Simulation summary

wurtzite gallium mononitride, complex of an iron dopant on a gallium site and a fluorine interstitial defect, charge -1, spin 5/2, about Cs symmetry, nucleus: Ga with 4 N at 1.94 to 1.96 Å, 3.2 Å from the atom with the most spin, mean of 3 alike by r²SCAN on HSE06 geometries (remark: the isotropic part lacks core polarization; in a test radical the isotropic part was over 25% off the all-electron value) → Fermi contact term for ⁶⁹Ga 7.85 MHz, Ga-69 dipolar hyperfine constant A_dip (A∥ = A_iso + 2A_dip) 0.95 MHz
zincblende gallium monoarsenide (space group F-43m, no. 216), complex of a sulfur dopant on an arsenic site and a vacant gallium site, charge -1, spin 1/2, about Cs symmetry, nucleus: Ga with 4 As at 2.43 to 2.48 Å, 2.43 Å from the atom with the most spin, mean of 2 alike by r²SCAN on HSE06 geometries (remark: rough, as it's sensitive to the k-mesh; the isotropic part lacks core polarization; in a test radical the isotropic part was over 25% off the all-electron value) → Fermi contact term for ⁶⁹Ga -24.9 MHz, Ga-69 dipolar hyperfine constant A_dip (A∥ = A_iso + 2A_dip) 1.89 MHz
beta-Ga2O3 (space group C2/m), Be on Ga's site next to Li on Ga's site, charge 0, spin 1/2, on the Ga site with 4 O at a mean 1.84 Å and the Ga site with 4 O at a mean 1.84 Å, about C1 symmetry, nucleus: Ga with 6 O at 1.94 to 2.09 Å, 3.23 Å from the atom with the most spin by HSE06 hybrid DFT (remark: the isotropic part lacks core polarization) → Fermi contact term for ⁶⁹Ga -19.4 MHz, Ga-69 dipolar hyperfine constant A_dip (A∥ = A_iso + 2A_dip) 0.39 MHz
cubic gallium monophosphide, gold dopant on a gallium site, charge +1, spin 3/2, about Td symmetry, nucleus: Ga with 4 P at 2.36 Å, 9.44 Å from the atom with the most spin, mean of 4 alike by DD-PBE0 on HSE06 geometries (remark: the ground state is unsure; the isotropic part lacks core polarization) → Fermi contact term for ⁶⁹Ga -1.20 MHz, Ga-69 dipolar hyperfine constant A_dip (A∥ = A_iso + 2A_dip) 0.03 MHz
wurtzite aluminium nitride (space group P63mc, no. 186), complex of a gallium dopant on an aluminum site and a lithium dopant on an aluminum site, charge 0, spin 1, about Cs symmetry, nucleus: Ga with 4 N at 1.92 to 1.95 Å, part of the defect, 3.17 Å from the atom with the most spin by HSE06 hybrid DFT (remark: the isotropic part lacks core polarization) → Fermi contact term for ⁶⁹Ga -47.6 MHz, Ga-69 dipolar hyperfine constant A_dip (A∥ = A_iso + 2A_dip) -0.73 MHz
monoclinic indium gallium zinc oxide (space group P2/m, no. 10), complex of a tungsten dopant on an indium site and a vacant gallium site, Ga and Zn ordered in rows, charge -1, spin 1/2, on the In site with 6 O at a mean 2.19 Å, about C1 symmetry, nucleus: Ga with 5 O at 1.85 to 2.15 Å, 3.67 Å from the atom with the most spin by HSE06 hybrid DFT (remark: sensitive to the k-mesh; the isotropic part lacks core polarization) → Fermi contact term for ⁶⁹Ga 26.8 MHz, Ga-69 dipolar hyperfine constant A_dip (A∥ = A_iso + 2A_dip) 1.19 MHz
hafnium zirconate (space group Pc, no. 7), complex of a gallium dopant on a hafnium site and a nitrogen dopant on an oxygen site, polar orthorhombic phase, Hf and Zr in alternate (001) planes, charge +3, spin 1/2, on the O site with 1 Hf and 2 Zr at a mean 2.11 Å, about C1 symmetry, nucleus: Ga with 4 O at 1.84 to 1.97 Å and 1 N at 1.93 Å, part of the defect, 1.93 Å from the atom with the most spin by HSE06 hybrid DFT (remark: the isotropic part lacks core polarization) → Fermi contact term for ⁶⁹Ga 147 MHz, Ga-69 dipolar hyperfine constant A_dip (A∥ = A_iso + 2A_dip) 14.4 MHz
4H-carborundum, complex of a gallium dopant on a silicon site and a carbon interstitial, 4H polytype, charge 0, spin 1/2, on the quasi-cubic site of Si, about Cs symmetry, nucleus: Ga with 5 C at 1.96 to 2.21 Å, part of the defect, 2.2 Å from the atom with the most spin by PBEsol on HSE06 geometries (remark: the isotropic part lacks core polarization) → Fermi contact term for ⁶⁹Ga -4.80 MHz, Ga-69 dipolar hyperfine constant A_dip (A∥ = A_iso + 2A_dip) -1.32 MHz
quartz (silicon(IV) oxide) (space group P3221, no. 154), complex of a gallium dopant on a silicon site and a sodium interstitial defect, charge +1, spin 1/2, about C1 symmetry, nucleus: Ga with 4 O at 1.75 to 1.97 Å, part of the defect, 1.97 Å from the atom with the most spin by PBEsol on HSE06 geometries (remark: HSE06, which gave the structure, may spread the hole too far; the isotropic part lacks core polarization) → Fermi contact term for ⁶⁹Ga -54.5 MHz, Ga-69 dipolar hyperfine constant A_dip (A∥ = A_iso + 2A_dip) -0.97 MHz